Tl2PbI3Cl (Cm) was studied in AM05 (remark: doubtful), where its hole effective mass (harmonic mean over directions) equals 1.297 mₑ.

Ag3SbS2Se2 (#5) was studied in r²SCAN+D4 (remark: doubtful: the gap is so narrow that the bands may be inverted), where its hole effective mass (harmonic mean over directions) equals 0.186 mₑ.